RPBE//rev-vdW-DF2 run on SiH3SiHSiH3* on Ni/Si-terminated NiSi(111) bearing 1.9 pre-adsorbed 1-dimethylamino-2-propoxide (dmap) ligands per nm², 1.54 nm² cell, dmap: 1-dimethylamino-2-propoxide (remark: the same calculation in rev-vdW-DF2 missed its lab check on clean surfaces; the layer has a lower arrangement that the search missed) finished: formation energy (against SiH4(g) and H2(g)) = 0.22 eV
r2SCAN+rVV10//rev-vdW-DF2 run on CHCHCCCHCHCCH adsorbed on the Rh(100) surface (remark: the same calculation in rev-vdW-DF2 missed its lab check) finished: formation energy (against CH4(g) and H2(g)) = 7.76 eV
RPBE//rev-vdW-DF2 run on SiH3 on F/Ir(211) at an F precoverage of 12.8 atoms/nm², periodic surface cell of 1.09 square nanometres (remark: the same calculation in rev-vdW-DF2 missed its lab check on clean surfaces; the layer rearranges into a higher form than its reference, and a lower one may exist; a pose with a barely broken bond is lower; an adsorbed state may be short-lived) finished: formation energy (against SiH4(g) and H2(g)) = -0.01 eV